formula; space group; case; functional; Voronoi spin population of the atom [electrons]
monoclinic hafnium(IV) oxide; -; Lu atom occupying a Hf lattice site adjacent to a Ta atom occupying a Hf lattice site, charge -1, spin 1/2, about C1 symmetry, nucleus: Hf with 7 O at 2.04 to 2.24 Å, 3.41 Å from the atom with the most spin; DD-PBE0 on HSE06 geometries; 0.009
4H-carborundum; P63mc; Al atom occupying a Si lattice site adjacent to a Mg atom occupying a Si lattice site, 4H polytype, charge 0, spin 3/2, on the hexagonal site of Si and the quasi-cubic site of Si, about Cs symmetry, nucleus: Si with 4 C at 1.86 to 1.89 Å, 3.69 Å from the atom with the most spin, mean of 2 alike; r²SCAN on HSE06 geometries; 0.002